Calculated properties

We ran PET-OMAD-S (machine-learned potential) on a Sr_La center in LaNi2In (P6_3/mmc) (1/8 substitution) and found that its ΔE_sub is 0.69 eV.

We ran HISS on AgSnBi(110) (I4mm) (11.9 Å thick) and found that its work function φ is 4.22 eV.

When sodium nickel oxide(110) (P2_1/c) (11.7 Å thick) is calculated with r2SCAN+rVV10, the net magnetic moment μ is 0.25 μ_B/atom.

When a (100) slab of Au4Ag5In (thickness ≈ 7 Å, indices referred to the ordered cell) is calculated with DFT (r2SCAN), the calculated Eg is 0.00 eV.

When a Si_As center (site 3 of 4) in In3Ga3P2As4 (P1) (1/8 substitution) is calculated with DFT (PBEsol), the ΔE_sub is 1.28 eV.

When the (100) surface of Ca3HfZr2N6 (C2/m) (7.0 Å film) is calculated with DFT-LDA (remark: doubtful: it includes the strain energy of another functional's geometry), the specific surface energy is 1.24 J/m².

We ran HSE12 on a V_Al[0] center (site 1 of 5) in InAl5N4P2 (Cm) (36-atom simulation cell) and found that its density of states N(E) averaged over approximately EF ± 0.4 eV is 0.034 states/eV per atom.

When a Se_O center (site 3 of 6) in ZnIn2VO6 (P1) (1/18 substitution) is calculated with DFT (r2SCAN) (remark: doubtful), the calculated maximum gap around the Fermi energy is 0.891 eV.

We ran hybrid DFT (HSE06) on RbLiCl2(100) (P4/nmm) (4.7 Å thick) and found that its calculated minimum direct band gap is 6.218 eV.

We ran DFT (r2SCAN) on a Cd_Nb center in C15 NbCr2 (Fd-3m) (1/8 substitution) and found that its cell length a is 6.911 Å, its average bond length at the dopant site (16 nearest neighbors) is 2.887 Å and its relative change in mean atomic volume is -0.118 %.

We ran hybrid DFT (HSE06) on vacancy-ordered double perovskite potassium hexachlorotitanate(111) (16.9 Å thick) and found that its ionization potential (IP) is 7.70 eV.

We ran vdW-DF on Sr2LaTe3(11-20) (P-3m1) (9.2 Å thick) (remark: doubtful: it includes the strain energy of another functional's geometry) and found that its specific surface energy is 0.69 J/m².

When Ir3RhAl4(100) (I4/mmm) (10.6 Å thick) is calculated with SCAN+rVV10 (remark: doubtful: it includes the strain energy of another functional's geometry), the specific surface energy is 2.56 J/m².

When the (110) surface of Mg2SSe (I-42d) (8.2 Å film) is calculated with rSCAN (remark: doubtful: it includes the strain energy of another functional's geometry), the specific surface energy is 0.58 J/m².

When an Ag_Pt center (next to 4 Co and 8 Fe) in Fe4CoPt3 (C2/m) (1/12 substitution) is calculated with hybrid DFT (HSE06) (remark: doubtful: the cells may differ in a second way, such as a distortion that only some of them made, so their differences needn't come from the stated change), the ΔE_sub is 1.03 eV.

We ran hybrid DFT (HSE06) on a neutral Bi-on-Sn antisite in Sc4SnBiN2 (P-6m2) (32-atom cell, from the pure elements) (remark: doubtful: it includes the strain energy of another functional's geometry) and found that its formation enthalpy is 0.44 eV.